DFT results

[r2SCAN] S substituting for Al at the Σ5 (210)[001] symmetric tilt grain boundary in L1_2-Al3Sc, one solute atom per 1.12 nm² (remark: not checked against measurements): ΔE_seg for the lowest-energy segregation site, bulk Al3Sc substitutional reference (negative = attractive) = -1.39 eV